Simulation summary

Formula  Space group  Theory  V/N [Å3/atom]
In4As3Bi  Amm2, no. 38  DFT (LDA)  29.7